DFT results

r2SCAN+U run on CeCoFe2O6 (space group Pnn2) finished: calculated minimum direct band gap = 1.57 eV
r2SCAN+rVV10 run on CsHgBr3 (space group C2/c) finished: VB1–VB2 splitting = 0.05 eV